La1 Mn2 O12 Sr3 W2 (space group P2₁) by HSE06 -> computed band gap 0.5 eV
Y2MoTe3O12 (space group Pnma) by r2SCAN+rVV10 shifted to the HSE06 gap -> onset of direct absorption at 1 per μm 4.37 eV, computed onset above band gap 0.28 eV, onset of direct absorption at 10 per μm 4.64 eV, direct absorption at 589 nm 0.00 per μm, efficiency of an ideal solar cell 0.5 μm thick by direct absorption 0.0 %
Cu1 Li1 O12 P4 (space group Cc) by r2SCAN -> computed least direct gap 0.97 eV
SrTe2 (space group C2/c) by r2SCAN+rVV10 -> nearest neighbours (Te–Te) 2.85 Å, nearest neighbours (Sr–Te) 3.40 Å
In1 O9 Ta3 (space group P2₁/m) by r2SCAN -> bulk modulus 127 GPa
dipotassium tetrachlorocobaltate (space group P2₁/m) by r2SCAN+U+rVV10 -> largest spin moment within a sphere 2.57 μB
Au1 O6 Pd3 (space group Cmmm) by r2SCAN -> elastic constant (C11) 231 GPa, elastic constant (C12) 160 GPa, elastic constant (C13) 116 GPa, elastic constant (C22) 334 GPa, elastic constant (C23) 158 GPa, elastic constant (C33) 284 GPa
Cs2PoBr4Cl2 (space group I4/mmm) by r2SCAN + spin-orbit coupling -> valence spin splitting 0.00 meV, valence spin splitting coefficient α 0.00 eV Å, conduction spin splitting 0.00 meV, conduction spin splitting coefficient α 0.00 eV Å
Hf1 K2 Np1 O6 (space group Fm-3m) by r2SCAN -> sizes of spin moments (with spin-orbit coupling, Np) 0.94 μB
Al1 Cu1 Sc4 (space group Cm) by r2SCAN -> energy of formation -0.2 eV per atom
Al5 Ga7 (space group C2/m) by r2SCAN -> elastic constant (C46) 0.5 GPa
Al1 Ga1 Y1 (space group Pnma) by r2SCAN -> elastic constant (C11) 156 GPa, elastic constant (C12) 45.9 GPa, elastic constant (C13) 43.8 GPa, elastic constant (C22) 146 GPa, elastic constant (C23) 67.8 GPa, elastic constant (C33) 123 GPa
F6 K1 Ru1 Tl1 (space group I-4m2) by r2SCAN -> energy of formation -2.3 eV per atom
K4 O21 Te2 U5 (space group P-1) by r2SCAN -> energy above hull 0.0 meV/atom, cohesive energy 5.71 eV/atom, density 5.87 g/cm³, formation energy with spin-orbit coupling -2.764 eV/atom
Ir1 Rh2 Zr1 (space group P4/mmm) by r2SCAN -> width of hyperbolic range 0.00 eV, mean interband ε2 from 800 to 2500 nm 41
Cu1 Fe4 Zn4 (space group I4/mmm) by r2SCAN -> electrons per atom (filled shells, Fe 3d) 6.8, band centre from the Fermi level (filled shells, Fe 3d) -2.65 eV, electrons per atom (filled shells, Cu 3d) 9.8, band centre from the Fermi level (filled shells, Cu 3d) -3.34 eV, electrons per atom (filled shells, Zn 3d) 10, band centre from the Fermi level (filled shells, Zn 3d) -7.61 eV
Cr1 In3 O6 (space group P2₁/c) by r2SCAN+U -> energy above hull 79 meV/atom, density 7.14 g/cm³
Bi1 Fe1 O4 (space group I4₁/a) by r2SCAN+U -> gap slope with pressure 10.1 meV/GPa, computed gap slope with log volume -1.43 eV, computed least direct gap slope with log volume -1.09 eV, log moment slope with log volume 0.14, hydrostatic bulk modulus 142 GPa
Br4 Cs1 Mg1 Rb1 (space group P2₁/m) by r2SCAN + spin-orbit coupling -> valence spin splitting 0.00 meV, valence spin splitting coefficient α 0.00 eV Å, conduction spin splitting 0.00 meV, conduction spin splitting coefficient α 0.00 eV Å
La6Sn2CN (space group Fm-3m) by r2SCAN -> mean Bader basin volume (La) 24.8 Å³, mean Bader basin volume (Sn) 47.0 Å³, mean Bader basin volume (C) 17.6 Å³, mean Bader basin volume (N) 15.2 Å³
Ti2RhGa2 (space group P4/mbm) by r2SCAN -> interband ε2 (3 eV) 16, interband ε2 (5 eV) 6.4
K4 O12 Ra1 U3 (space group R-3m) by r2SCAN -> mean Bader charge (K) 0.87 e, mean Bader charge (Ra) 1.66 e, mean Bader charge (U) 2.97 e, mean Bader charge (O) -1.17 e
Dy1 Ge2 Mn2 (space group I4/mmm) by r2SCAN -> volume 18 Å³ per atom
ordered MgTa₀.₇₅Nb₀.₂₅N₂ (space group R-3m) by r2SCAN -> electrons per atom (filled shells, Ta 5d) 3.0, band centre from the Fermi level (filled shells, Ta 5d) -5.04 eV, electrons per atom (filled shells, Nb 4d) 3.3, band centre from the Fermi level (filled shells, Nb 4d) -4.46 eV, electrons per atom (filled shells, N 2p) 4.5, band centre from the Fermi level (filled shells, N 2p) -5.01 eV